Simulation summary

At the GGA-PBE level, Mg2Sn2As3 (space group R3m) ((10-10) biaxial strain, ε = -2%) shows a unit cell dimension a of 4.081 Å, a c-axis lattice parameter of 34.66 Å, a theoretical density of 5.183 g/cm^3, a mean NN distance of 2.730 Å, a minimum first-shell distance around Mg of 2.636 Å and a maximum distance from Mg to its first-shell neighbors of 2.944 Å.
At the GGA-PBE level, ZrSiO4 (zirconium orthosilicate) (space group Cmmm) shows a CBM effective mass of 0.57 m0.